Simulation summary

[r2SCAN] Pd1 Sc3 Si3 (C2/m, #12): absorptive part of the interband relative permittivity at 0.5 eV = 61, absorptive part of the interband relative permittivity at 0.75 eV = 42, absorptive part of the interband relative permittivity at 1 eV = 30, absorptive part of the interband relative permittivity at 1.25 eV = 16, absorptive part of the interband relative permittivity at 1.5 eV = 14, absorptive part of the interband relative permittivity at 2 eV = 16
[r2SCAN] Ga1 N3 Ti4 (P63/mmc, #194): absorptive part of the interband relative permittivity at 0.5 eV = 62, absorptive part of the interband relative permittivity at 0.75 eV = 74, absorptive part of the interband relative permittivity at 1 eV = 54, absorptive part of the interband relative permittivity at 1.25 eV = 34, absorptive part of the interband relative permittivity at 1.5 eV = 39, absorptive part of the interband relative permittivity at 2 eV = 27